Computed values

Ge$_3$La$_2$O$_2$Sc$_4$ (I4/mmm, tetragonal), (101) face, film thickness 8.4 Å
functional: LDA
electron work function: 2.8 eV

Al$_3$Ti (I4/mmm, tetragonal), Al-site Sc (Sc$_{Al}$) (site 2 of 5), with 8.33% scandium
functional: r2SCAN
near-Fermi-level density of states (DOS, window half-width ≈ 0.4 eV): 0.489 states/eV per atom

Ga2AlB2As5 (Cm), Te substituting for B (site 1 of 2), 1 in 12
functional: r2SCAN
remark: doubtful
substitution energy: 2.4 eV

Al$_3$Ge$_2$Mg$_3$Zn (P-62m, hexagonal), (10-10) face, film thickness 17.5 Å
functional: vdW-DF-cx
calculated band gap E$_g$: 0.0 eV

GeNbTi (P-62m, hexagonal), (10-10) face, film thickness 5.9 Å
functional: MACE-MPA-0 (machine-learned potential)
surface formation energy: 2.1 J m-2

Na$_4$Se$_4$Sn (P-42$_1$c, tetragonal), (001) face, film thickness 14.5 Å
functional: rVV10
EA: 4.2 eV

AuPdYZn$_5$ (C2/m, monoclinic)
functional: r2SCAN
calculated band gap E$_g$: 0.0 eV

B$_4$Mg (Pnma, orthorhombic), Mg-site Ta (Ta$_{Mg}$), 1 in every 8 substituted
functional: PET-OMat-S (machine-learned potential)
remark: doubtful: the cell isn't fully relaxed
substitution energy: 1.1 eV